Computed values

According to GGA-PBE, monoclinic In$_2$AlPSb$_2$ (C2/m) (under an applied pressure of 2 GPa) has a unit-cell parameter a of 6.095 Å, a b-axis length of 5.790 Å, a unit-cell edge length c of 17.18 Å, a density of 5.820 g/cm3, a ⟨d$_{NN}$⟩ of 2.651 Å and a shortest In–neighbor distance in the first coordination shell of 2.727 Å.